Simulation summary

At the ωB97X-D3(BJ) level, gaseous benzotriazole⁺ (doublet, cation of: benzotriazole) shows a least positive CH fragment charge (Hirshfeld) of 0.10 e, a Hirshfeld charge of the most positive CH group of 0.19 e, a min. Hirshfeld charge, single C atom (no C–H bond) of 0.05 e, a maximum Hirshfeld charge q of an individual C atom lacking a bond to H of 0.11 e, a Hirshfeld group charge of NH of 0.25 e and a min. Hirshfeld charge, single N atom (no N–H bond) of -0.04 e.
At the ωB97X-D3(BJ) level, gaseous CHF=CH (name: 2-fluorovinyl radical) shows a least positive CH fragment charge (Hirshfeld) of 0.01 e, a Hirshfeld charge of the most positive CH group of 0.08 e, a q_Hirshfeld(F) of -0.09 e, a min. Hirshfeld spin on one CH group of 0.07, a highest spin population of a single CH unit from Hirshfeld analysis of 0.88 and a F Hirshfeld spin population of 0.05.